DFT results

Compound, Symmetry, System, Theory, Magnetic moment [μB/atom]
Ni₇Zn₃, "C2/m, monoclinic", spins alternating (010) planes, PBEsol, 0.00
TiRuO4, C2/m, -, PBEsol, 0.33
UAl2, Fd-3m, "+2.4% uniaxial strain along [001], other dimensions held", r²SCAN+SOC, 0.92
IrMn, "P4/mmm, tetragonal", +1.2% shear strain between [110] and [001], HSE06, 0.19